First-principles data

At the transition-state theory on HSE06-D3(BJ)//r2SCAN+rVV10 level, the reaction O-H* + MoO2Br2 → O-MoO2Br* + HBr on methylated amorphous SiO2 (a model of SiOCH), with 2.8 Si-CH3 and 1.4 OH per nm² (1.45 nm² cell, gas at 10 Pa) (remark: not checked against measurements; one patch of a glass that a learned potential made; the slab may have a lower form) shows an Arrhenius activation energy for desorption of the gaseous product at 250 °C of 0.30 eV and a log10(k_des/s⁻¹) of the gaseous product at 250 °C of 11.7. At the transition-state theory on HSE06-D3(BJ)//r2SCAN+rVV10 level, the reaction CH3O3S* + H* → MeSO3H at a full inhibitor layer of methanesulfonic acid (bound by MeSO3H + NH2* → CH3SO3* + NH3; 3.4 per nm²) on amorphous Si₃N₄ surface with 4.3 NH₂ nm⁻² and 4.3 NH nm⁻² (supercell area of 1.16 nm²) (remark: r2SCAN+rVV10 missed its lab check on layers' densities and losses; its edge-sharing tetrahedra may be unusually reactive; one patch of a glass that a learned potential made; the slab has a lower form) shows an Arrhenius activation energy for desorption of the gaseous product at 250 °C of 1.14 eV and a log10(k_des/s⁻¹) of the gaseous product at 250 °C of 6.3.